Formula & System & Method & Remark & Overall barrier (without zero-point energy) [eV] \\
\hline
N migration at Ru(10-10) (toward the bulk) & θ_N = 4.3 nm⁻² (3 atoms/cell), least-bound atom, IS: lowest subsurface minimum at depth ≤ 2.15 Å, FS: lowest minimum at depth 2.15–4.3 Å, rest of the adlayer still adsorbed & BEEF-vdW on rescaled rev-vdW-DF2 geometries & not checked against measurements & 2.11 \\
F migration at Ir(111) (toward the bulk) & the most weakly bound atom of an adsorbed layer of 5.2 F atoms/nm² (3 per cell), with the others left on the surface, from its most stable site on the surface to that 2.15 to 4.3 Å deep & rev-vdW-DF2 & not checked against measurements; metastable, as a structure with another adatom moved lies lower; the saddle leads to a state with a displaced host atom; the saddle leads to a state with another adatom moved & 6.52 \\